Simulation summary

When cubic F6 Ti1 Zn1 (Fm-3m, No. 225) is calculated with HSE06 hybrid DFT, the theoretical minimum direct band gap is 6.866 eV, the Voigt–Reuss–Hill shear modulus is 35.21 GPa, the E_VRH is 93.51 GPa, the elastic modulus C11 is 187.3 GPa, the elastic modulus C12 is 42.37 GPa and the elastic modulus C44 is 20.72 GPa. When tetragonal Al1 As1 (P4_2/mnm, No. 136) is calculated with r2SCAN meta-GGA, the theoretical minimum direct band gap is 1.991 eV. When Al1 As1 (F-43m) is measured, the smallest direct gap is 3.0 eV (298 K). We ran DD-RSH-CAM on 3R-WS2 (shear strain of +4.5% between the [11-20] and [0001] directions) and found that its theoretical minimum direct band gap is 2.490 eV. Experiment gives unstrained WS2 (3R, R3m) a smallest direct gap of 2.06 eV (77 K, A exciton transition energy, exciton binding not added). We ran HISS on rock-salt ZnS and found that its theoretical minimum direct band gap is 3.980 eV. In the lab, ZnS (sphalerite, F-43m) shows a band gap of 3.8 eV (p-type). When monoclinic Al1 As3 B3 Sb1 (Pm, No. 6) is calculated with DFT-LDA, the theoretical minimum direct band gap is 0.578 eV. When monoclinic As1 Bi2 Ca4 Sb1 Zn2 (Cm, No. 8) is calculated with HSE06 hybrid DFT, the theoretical minimum direct band gap is 0.790 eV. We ran GW (G0W0@PBEsol) on trigonal ordered Si0.5Ge0.5 (P3m1, No. 156) and found that its theoretical minimum direct band gap is 1.296 eV. When orthorhombic Cd1 Pb2 S3 (Immm, No. 71) (under biaxial strain of +4.5% in the (001) plane) is calculated with optB88-vdW, the theoretical minimum direct band gap is 1.156 eV.